Computed values

When the (100) surface of BaI4 (space group P-1) (11.5 Å film) is calculated with HLE17, the ionization potential is 7.32 eV. When a neutral Mg vacancy in Mg2Ni3Si (space group R-3m) (24-atom cell) is calculated with r²SCAN, the density of states within about 0.4 eV of the Fermi level is 0.487 states/eV per atom. We ran GGA-PBEsol on the GeIO$_{6}$Rb(11$\bar{2}$0) surface (space group P312, #149) (t$_{film}$ = 7.6 Å) and found that its surface energy is 0.85 J/m2. We ran SCAN on In$_{8}$NP$_{7}$ (space group P3m1, #156) (remark: doubtful: it includes the strain energy of another functional's geometry) and found that its formation energy is -0.25 eV/atom. We ran r²SCAN on Ba2HgIn (space group Immm) and found that its density of states within about 0.4 eV of the Fermi level is 0.738 states/eV per atom, its shear modulus (Hill average) is 14.37 GPa, its Young's modulus (Hill average) is 36.23 GPa, its elastic constant C11 is 46.73 GPa, its elastic constant C12 is 9.80 GPa and its elastic constant C13 is 18.68 GPa. When the Cs$_{5}$CuSb$_{2}$(11$\bar{2}$0) surface (space group R$\bar{3}$m, #166) (t$_{film}$ = 6.3 Å) is calculated with HSE, the calculated smallest direct gap is 0.609 eV. When a nanosheet of S$_{4}$SnTe (space group Pmn2$_{1}$, #31) (2 layers thick) is calculated with r2SCAN+D3(BJ), the cleavage energy is 0.30 J/m2. When a (1 0 0) slab of chromium diarsenide (CrAs$_{2}$) (space group C2/m, #12) (t$_{film}$ = 7.6 Å) is calculated with GGA-PBEsol, the magnetic moment is 0.29 μB/atom. When nickel incorporated on the rhodium sublattice (NiRh) in AlIrRhZn (space group F$\bar{4}$3m, #216) (sublattice concentration 1/8) is calculated with PET-OMat-S (machine-learned potential), the substitution energy is 0.50 eV. We ran TM on AlPd$_{3}$ (space group P4/mbm, #127) (remark: doubtful) and found that its extinction coefficient at 589 nm is 4.072. When magnesium incorporated on the sodium sublattice (MgNa) (5-fold site) in sodium manganese pyrophosphate (Na$_{2}$MnP$_{2}$O$_{7}$) (space group P$\bar{1}$, #2) (sublattice concentration 1/8) is calculated with GW (G0W0@r2SCAN), the calculated widest gap near the Fermi level is 3.052 eV and the calculated gap between filled and empty levels is 1.251 eV. We ran GGA-PBEsol on ordered RbGaSe$_{1.5}$S$_{0.5}$ (space group P1, #1) and found that its hole mass (harmonic mean over directions) is 1.199 m_e, its shear modulus (Hill average) is 7.28 GPa, its Young's modulus (Hill average) is 18.80 GPa, its highest zone-centre vibration of the computed cell is 361.3 cm⁻¹, its Poisson's ratio (Hill average) is 0.291 and its longitudinal speed of sound in a polycrystal is 2.497 km/s. We ran GGA-PBEsol on Ir$_{3}$Sc$_{2}$Zn (space group P$\bar{3}$m1, #164) and found that its bulk modulus is 194 GPa. We ran HSE on Ba2SrGaO (space group P4/mmm) and found that its bulk modulus is 35 GPa. When Mo substituting for Ti in Ti2Co3Ni (space group R-3m) (1 in 8) is calculated with MVS, the spin polarisation near the Fermi level is -34.18 %, the net spin moment of the cell is 15.14 μB and the largest spin moment on one atom is 1.661 μB. When a neutral As-on-Al antisite (site 2 of 2) in Al4AsSb3 (space group I-42m) (32-atom cell, from the pure elements) is calculated with GGA-PBEsol, the formation energy is 1.50 eV. When the In$_{3}$Zn$_{2}$(1 0 0) surface (space group P4/mbm, #127) (t$_{film}$ = 14.4 Å) is calculated with r²SCAN, the work function is 4.14 eV. When Ga$_{2}$HfPt$_{4}$Y (space group P$\bar{6}$m2, #187) is calculated with GGA-PBEsol, the elastic constant C33 is 244.2 GPa, the elastic constant C44 is 54.79 GPa, the Poisson's ratio (Hill average) is 0.347, the longitudinal speed of sound in a polycrystal is 4.155 km/s, the transverse speed of sound in a polycrystal is 2.012 km/s and the elastic Debye temperature is 259.1 K. When a neutral copper vacancy defect (VCu) (7-fold site) in Ca$_{3}$Cu$_{7}$Zn$_{2}$ (space group C2/m, #12) (supercell of 36 atoms) is calculated with r²SCAN, the mean outward shift of the defect site's first shell of neighbours is 0.052 Å and the largest shift of a host atom is 0.192 Å. We ran HSE on tellurium incorporated on the gallium sublattice (TeGa) in delafossite silver gallium oxide (space group R$\bar{3}$m, #166) (sublattice concentration 1/13) and found that its calculated widest gap near the Fermi level is 1.595 eV and its calculated gap between filled and empty levels is 0.000 eV. When undoped AgGaO2 (α, delafossite, R-3m) is measured, the band gap is 2.38 eV. When Si substituting for Ga in Ca2AuGa (space group Fm-3m) (1 in 8) is calculated with HSE, the substitution energy is 0.15 eV. When Co$_{2}$CrGe (space group Fm$\bar{3}$m, #225) is calculated with r²SCAN, the calculated band gap is 0.00 eV. When the (001) surface of PtCu4 (space group I4/m) (3.7 Å film) is calculated with r2SCAN+SOC, the density of states within about 0.2 eV of the Fermi level is 0.339 states/eV per atom. We ran HSE on the Al$_{5}$Co$_{2}$Ni$_{2}$Ru(1 1 0) surface (space group P4mm, #99) (t$_{film}$ = 8.2 Å) (remark: doubtful) and found that its work function is 4.87 eV. When a neutral Ge-on-Te antisite (site 1 of 5) in Sn4Ge2STe5 (space group P3m1) (36-atom cell, from the pure elements) is calculated with DFT-LDA (remark: doubtful: it includes the strain energy of another functional's geometry), the formation energy is 1.38 eV. We ran r2SCAN+SOC on ScMoB2 (space group Amm2) and found that its density of states within about 0.4 eV of the Fermi level is 0.359 states/eV per atom. When a neutral N vacancy (site 1 of 2) in B5N2PAs2 (space group Cm) (30-atom cell) is calculated with GGA-PBEsol, the calculated widest gap near the Fermi level is 0.548 eV and the calculated gap between filled and empty levels is 0.000 eV. We ran HSE on a neutral Cu-on-Ga antisite (site 3 of 3) in Ca2Ni3CuGa4 (space group P-4m2) (30-atom cell) and found that its density of states within about 0.4 eV of the Fermi level is 0.379 states/eV per atom. We ran r²SCAN on tantalum incorporated on the hafnium sublattice (TaHf) (15-fold site) in AlHf$_{3}$N (space group Cmcm, #63) (sublattice concentration 1/18) and found that its lattice constant a is 3.297 Å, its lattice constant b is 11.30 Å, its lattice constant c is 8.839 Å, its mean distance from the doped site to its 2 nearest neighbours is 2.209 Å and its change in volume per atom is -0.900 %. When gallium incorporated on the zinc sublattice (GaZn) (next to 6 La and 3 Mg) in LaMgZn (space group P31m, #157) (sublattice concentration 1/9) is calculated with optB88-vdW (remark: doubtful: it includes the strain energy of another functional's geometry), the substitution energy is -0.70 eV. When BiGaSnTe (space group R3m) is calculated with DFT-LDA, the volume is 32.7 Å³/atom. When nickel incorporated on the tin sublattice (NiSn) in O$_{4}$Sn$_{2}$Ti (space group P4$_{2}$/mbc, #135) (sublattice concentration 1/8) is calculated with HSE, the lattice constant a is 8.482 Å, the lattice constant c is 5.936 Å, the mean distance from the doped site to its 3 nearest neighbours is 1.874 Å and the change in volume per atom is -0.958 %.